Calculated properties

Zr4S2Se5Te (P3m1)
functional: PET-OMat-S (machine-learned potential)
remark: doubtful: it includes the strain energy of another functional's geometry
formation energy: -1.3 eV per atom

YNiIn (P63/mmc)
functional: PBEsol
formation energy: -0.4 eV per atom

Mn2Fe2PtNi3 (I4mm)
functional: PET-OMat-S (machine-learned potential)
formation energy: -0.1 eV per atom

Sc3IrO (R-3c)
functional: SevenNet-0 (machine-learned potential)
formation energy: -1.6 eV per atom